First-principles data

| compound | case | method | remark | Ga 2p3/2 core-level binding energy (CLBE, from the surface's pre-adsorption vacuum level, aligned to one measured peak) [eV] |
|---|---|---|---|---|
| clean In0.5Ga0.5As(110) slab | surface Ga atom (bonded to 2 As, and to O of the adsorbate; 1.1 Å below the adsorbate-free surface's top heavy atom) beside reacted O3 (split into O2 (on As and Ga) and O (on As and Ga)), adsorbed at a surface density of 0.69 × 10¹⁴ per cm² | PBEsol ΔSCF on r²SCAN+rVV10 geometries | its lab check passed, but had no case like this; the alloy is an ordered stand-in; its calibration, in a metal, may not carry over; other products may be lower | 1122.04 |
| bare β-Ga2O3(010) | surface Ga atom (bonded to 3 O, and to Cl of the adsorbate; 0.1 Å below the adsorbate-free surface's top heavy atom; Ga-O 1.80 to 1.88 Å, Ga-adsorbate Cl 2.27 Å) beside reacted SiHCl3 (split into Cl2HSi (on Ga and O) and Cl (on Ga)), coverage 0.73 per nm² | HSE06 ΔSCF on r²SCAN+rVV10 geometries | its lab check passed, but had no case like this; the surface is metastable, as it has a lower form; its calibration, in a metal, may not carry over; other products may be lower | 1124.19 |
| clean GaAs(110) slab | surface Ga atom (bonded to 3 As, and to N of the adsorbate; 0.2 Å below the adsorbate-free surface's top heavy atom) beside intact adsorbed SiMe3(NHSiMe3), adsorbed at a surface density of 0.74 × 10¹⁴ per cm² | PBEsol ΔSCF on r²SCAN+rVV10 geometries | its lab check passed, but had no case like this; its calibration, in a metal, may not carry over | 1121.82 |
| clean GaN(10-10) slab | surface Ga atom (bonded to 3 N, and to 2 F of the adsorbate; level with the adsorbate-free surface's top heavy atom) beside intact adsorbed MoF6, adsorbed at a surface density of 1.01 × 10¹⁴ per cm² | r²SCAN ΔSCF on r²SCAN+rVV10 geometries | its lab check passed, but had no case like this; its calibration, in a metal, may not carry over | 1122.81 |
| a-InGaZnO4 with OH coverage of 6.9 nm⁻² | surface Ga atom (bonded to 4 O, and to N of the adsorbate; 1.0 Å below the adsorbate-free surface's top heavy atom; one of 2 alike) beside intact adsorbed In(NMe2)3, adsorbed at a surface density of 0.86 × 10¹⁴ per cm² | HSE06 ΔSCF on r²SCAN+rVV10 geometries | its lab check passed, but had no case like this; one small patch, and a learned potential made the glass; the surface is metastable, as it has a lower form; its calibration, in a metal, may not carry over | 1122.11 |